PBEsol+U+V (U and V by linear response) predicts that Li$_2$FeO$_3$ in No. 5 (element: Fe) has a largest moment of an atom by PBEsol+U+V of 3.88 μB.
PBEsol+U+V (U and V by linear response) predicts that CoSeO3·H2O in P21 (element: Co) has a largest moment of an atom by PBEsol+U+V of 2.62 μB.
PBEsol+U+V (U and V by linear response) predicts that dimolybdenum trioxide in No. 167 (element: Mo) has a largest moment of an atom by PBEsol+U+V of 1.69 μB.
PBEsol+U+V (U and V by linear response) predicts that MnS2O7 in C2 has a largest moment of an atom by PBEsol+U+V of 4.29 μB.